First-principles data

1. single adsorbed cobalt atom on a pseudomorphic cobalt double layer supported on Cu(100): DFT (PBEsol) (remark: not checked against measurements; the added element's arrangement is assumed) ΔE_hop, easy direction 0.798 eV, E_a for exchange with a surface atom 0.803 eV
2. a single Si adatom on W(110): r2SCAN+rVV10 (remark: this method missed its lab check on barriers) ΔE_hop, easy direction 0.857 eV
3. one adsorbed Ir atom on a (110)-oriented Mo substrate compressed by 1.5% along both in-plane directions: r2SCAN+rVV10 (remark: not checked against measurements) ΔE_hop, easy direction 0.815 eV
4. isolated Ru adatom on Ru(0001) with 0.25 ML of Sn substituted into the surface layer: RPBE (remark: not checked against measurements; functionals disagree on its spin; the added element's arrangement is assumed) ΔE_hop, easy direction 0.850 eV
5. single iridium atom on the (111) face of nickel: r2SCAN+rVV10 (remark: this method missed its lab check on barriers) ΔE_hop, easy direction 0.060 eV
6. lone copper adatom on a pseudomorphic Ni monolayer film on Co(0001): RPBE (remark: not checked against measurements; the added element's arrangement is assumed) ΔE_hop, easy direction 0.057 eV
7. single Ni adatom on a WSe2 monolayer: r2SCAN+rVV10 (remark: this method missed its lab check on barriers) ΔE_hop, easy direction 1.064 eV
8. single Cu adatom on Al-substituted Ta(110) (Al in 1/4 of the top layer): RPBE (remark: not checked against measurements; the added element's arrangement is assumed) ΔE_hop, easy direction 0.431 eV